MnFePt2Ni4 [C222] was studied in PBEsol, where its energy of mixing from FePtNi2 and MnPtNi2 in the I-4m2 structure equals 1.582 meV/atom, its Poisson's ratio (Hill average) equals 0.304, its longitudinal speed of sound in a polycrystal equals 5.131 km/s, its transverse speed of sound in a polycrystal equals 2.721 km/s and its elastic Debye temperature equals 395.5 K.